When a Hf_Al-N_O pair in α-aluminium oxide (No. 167) (charge +1, spin 1/2, about C1 symmetry, nucleus: Al with 5 O at 1.81 to 2.04 Å and 1 N at 1.93 Å, 1.93 Å from the atom with the most spin) is calculated with r2SCAN on HSE06 geometries (remark: the isotropic part lacks core polarization), the a_iso(²⁷Al) is -24.3 MHz and the b(²⁷Al) = (A∥ − A_iso)/2 is 1.09 MHz.

We ran r2SCAN on interstitial H at the coincidence interface of B20 CoSi(001) with O-terminated α-quartz SiO2(0001) (area per solute 1.54 nm², supercell with 8:7 surface cells, rotation angle 0°, in-plane strains in SiO₂ of 2.9% and 1.8%) (remark: this method missed its lab check; an idealized interface, with no sites tried inside the SiO2; the partner has distorted; r2SCAN probably overstates its magnetism; the host has moments that may be an artifact; the interface was relaxed in a higher electronic state; the conductor would break within itself first; the fracture surfaces are metastable; the bare oxygen-rich face may have a lower form) and found that its Δ(2γ_int) per solute atom in the Rice-Wang model, solute on the CoSi fracture surface (negative = embrittling) is -0.37 eV and its change in interfacial work of separation ΔW_sep per area, solute on the CoSi side after fracture is -0.04 J/m².